Calculated properties

With PET-OMat-S (machine-learned potential), we obtain for cubic Ta2LiNaO6 (Fm-3m) (under 2.5 GPa pressure) a shear modulus (Hill average) of 108.3 GPa, a Young's modulus (Hill average) of 276.5 GPa, an elastic constant C11 of 465.6 GPa, an elastic constant C12 of 76.62 GPa, an elastic constant C44 of 71.62 GPa and a Poisson's ratio (Hill average) of 0.277.